Calculated properties

At the hybrid DFT (HSE06) level, disilicon dinitride oxide (#36) shows a calculated smallest direct gap of 6.618 eV and a hole mass (harmonic mean over directions) of 2.106 m_e.

At the hybrid DFT (HSE06) level, Al4GaN8Sc3 (#8) (-1% biaxial strain in the (010) plane) shows a longest distance from Ga to its first shell of neighbours of 2.018 Å and a strain normal to the (010) plane of 0.834 %.

According to DFT (r2SCAN), BaCuMg (#129) (-1% biaxial strain in the (001) plane) has a density of states within about 0.2 eV of the Fermi level of 0.710 states/eV per atom and a mean in-plane stress, positive in tension of -0.413 GPa.

According to DFT (PBEsol), CaHgKSb (#215) has a bulk modulus of 27 GPa.

As measured, LaAsO4 (P21/c) has a formation enthalpy of -1556.9 kJ/mol (298 K). According to DFT (PBEsol), scheelite-type lanthanum arsenate has a formation energy of -2.39 eV/atom.

When Ni2B (I4/mcm) is measured, the band gap is 0 eV (metallic, no gap). According to HSEsol, dinickel boride (#140) has a calculated band gap of 0.00 eV.

At the N12 level, Cl6CrInSn (#143) (remark: doubtful: it includes the strain energy of another functional's geometry) shows a formation energy of -0.93 eV/atom.

At the PET-OMAD-S (machine-learned potential) level, Hf6SnSi (Pm-3) (on the lattice of Hf6WSi) shows a bulk modulus of 126 GPa.

At the DFT (r2SCAN) level, chromium monosilicide (#198) (-4.5% uniaxial strain along [110], other dimensions held) shows a density of states within about 0.2 eV of the Fermi level of 0.940 states/eV per atom, an energy relative to the unstrained cell of 33.65 meV/atom and a uniaxial stress, positive in tension of -21.12 GPa.

According to DFT (r2SCAN), IrMnO4 (#10) (+2% biaxial strain in the (100) plane) (remark: doubtful) has a magnetic moment of 0.33 μB/atom.

At the optB86b-vdW+SOC level, CoFe (#166) (remark: doubtful: it includes the strain energy of another functional's geometry) shows an energy relative to the C2/m structure of -15.80 meV/atom.

At the DFT (r2SCAN) level, In4LiMgSr6 (#12) (-1.5% uniaxial strain along [100]) shows a lattice constant a of 11.44 Å, a lattice constant b of 8.162 Å, a lattice constant c of 9.206 Å, a density of 4.129 g/cm³, a mean distance to the nearest neighbour of 3.489 Å and a shortest distance from In to its first shell of neighbours of 3.462 Å.

According to PET-OMAD-S+D3(BJ) (machine-learned potential), MgHgZn2Te4 (Ama2) has a volume of 29.7 Å³/atom.

According to SG4, GeHg6La2Si (#38) (on the lattice of La2Zn6SiGe) has a density of states within about 0.2 eV of the Fermi level of 0.229 states/eV per atom.

At the DFT (PBEsol) level, LuCo3CuC (P6/mmm) (-0.8% uniaxial strain along [0001]) shows a density of states within about 0.4 eV of the Fermi level of 0.969 states/eV per atom, an energy relative to the unstrained cell of 0.787 meV/atom and a uniaxial stress, positive in tension of -2.557 GPa.

At the MS-B86bl level, As4Ca3Sb2Sr3 (#189) (remark: doubtful: the gap is so narrow that the bands may be crossed or inverted) shows a calculated band gap of 0.05 eV.

At the DFT (r2SCAN) level, As3Cd2Sr2 (#12) shows a mean distance from the Cd site to its 4 nearest neighbours of 2.758 Å.

According to TM, Hf3Pd2In3 (P-62m) (remark: doubtful: it includes the strain energy of another functional's geometry) has a formation energy of -0.48 eV/atom.

At the hybrid DFT (HSE06) level, Cr2Ta5 (#166) (remark: doubtful: it includes the strain energy of another functional's geometry) shows a formation energy of 0.29 eV/atom.

According to hybrid DFT (HSE06), B19 MoPt (remark: doubtful: it includes the strain energy of another functional's geometry) has a formation energy of -0.37 eV/atom.

At the DFT (LDA) level, Sb2Se2Te (#160) shows a calculated smallest direct gap of 0.448 eV.

According to optB88-vdW, CoNi2Ru5 (#139) has a density of states within about 0.2 eV of the Fermi level of 1.218 states/eV per atom, a spin polarisation near the Fermi level of -3.95 % and a largest spin moment on one atom of 1.123 μB.

At the DFT (PBEsol) level, MoO12Sb6 (#148) shows an elastic constant C13 of 14.93 GPa, an elastic constant C33 of 114.3 GPa, an elastic constant C44 of 20.02 GPa, a Poisson's ratio (Hill average) of 0.281, a longitudinal speed of sound in a polycrystal of 3.164 km/s and a transverse speed of sound in a polycrystal of 1.746 km/s.

At the r2SCAN+D3(BJ) level, zirconium diselenide (#166) (on the lattice of ZrS2) shows a mean distance to the nearest neighbour of 2.651 Å and a mean distance from the Se site to its 3 nearest neighbours of 2.651 Å.

At the DFT (PBEsol) level, AgCuFe2Li6 (#8) shows a density of states within about 0.2 eV of the Fermi level of 0.492 states/eV per atom, a spin polarisation near the Fermi level of -6.10 % and a largest spin moment on one atom of 2.313 μB.

According to DFT (PBEsol), Fe11Si (#65) (no spin) has a calculated band gap of 0.00 eV.

According to MVS, AgGaO4Zn2 (#39) has a median energy of the optical transitions of 6.753 eV.

According to HSE06+D3, HgI (I4/mmm) (at 2 GPa) has an electron effective mass of 0.18 m_e.

At the DFT (PBEsol) level, Bi2CdCl12Cs4 (#166) shows a formation energy of -1.55 eV/atom.

At the DFT (r2SCAN) level, CoLiPbZr (#131) shows a volume of 16.6 Å³/atom.

According to GAM, Fe2Ni3Pd3 (#47) has a volume of 13.4 Å³/atom.

According to PET-OMat-S (machine-learned potential), PtPd2Ga (P4/mmm) has a volume of 15.1 Å³/atom.